We ran r2SCAN on a Zn atom (bonded to 4 O; to 5 O without the defect; 2.59 Å from the defect) at an O vacancy holding one H (charge -1; as H on metal; the missing O was bonded to 2 In, 1 Ga and 1 Zn; nearest metals Ga at 1.7 Å, Zn at 2.6 Å, In at 2.6 Å, In at 3.0 Å and Zn at 3.4 Å) in low-density a-InGaZnO4 (ρ = 4.75 g/cm³) (remark: not checked against measurements; a learned potential made the glass; it may ionize in a larger cell; metals trap two of the electrons, and in HSE06 such forms are almost never as stable as charge +1; includes a lasting rearrangement of the glass; without the cell's charged background, about 0.2 eV higher per unit of positive charge; with the core hole its sign may differ) and found that its initial-state ΔBE(Zn 1s) vs. the Zn mean in the defect-free film is 0.47 eV and its ΔEB(Zn 1s, initial state) with respect to the same site in the defect-free cell is 0.21 eV.